Simulation summary

When PdRb$_2$I$_6$ [I4/m] is calculated with GGA-PBEsol (remark: doubtful: it relaxed to a cell whose proportions differ from the given one's by over 8%), the elastic Debye temperature is 81.77 K.
When the (100) facet of tetragonal Cs$_{4}$O$_{4}$Ru [No. 87] (thickness t = 17.0 Å) is calculated with GGA-PBEsol (remark: not the ground state), the magnetic moment is 0.2 μB per atom.
We ran HSE on a (101) slab of Au$_{3}$MgZr$_{2}$ (thickness ≈ 12 Å, indexed as {301} in the underlying tetragonal cell, Ag substituted for the outermost Au) and found that its work function is 3.7 eV.
When Te incorporated on the As sublattice (next to 1 Al and 3 Ga) in trigonal Al$_{4}$As$_{3}$Ga$_{2}$N$_{3}$ [No. 156] (1 out of 9) is calculated with HSE (remark: doubtful: it includes the strain energy of another functional's geometry), the substitution energy is 1.5 eV.